vdW-DF run on YCr2O6 (P-31m, trigonal), Ni_Cr, sublattice concentration 1/6 finished: DOS within ~0.4 eV of E_F = 0.430 states/eV per atom, spin polarization near E_F = 96.48 %, net spin magnetization integrated over the cell = 6.995 μB, maximum local spin moment = 1.488 μB